First-principles data

- ordered Si0.375Ge0.625 [Pmm2, orthorhombic]: HSE enthalpy of formation 0.01 eV atom⁻¹
- Au2Bi2O2SSe [P4mm, tetragonal]: HSE06+D3(BJ) (remark: doubtful: it includes the strain energy of another functional's geometry) enthalpy of formation -0.56 eV atom⁻¹
- Cd2HgSe3 [Cc, monoclinic]: PET-OMat-S+D3(BJ) (machine-learned potential) enthalpy of formation -0.41 eV atom⁻¹
- YSc3O6 [R-3, rhombohedral]: GGA-PBEsol enthalpy of formation -3.56 eV atom⁻¹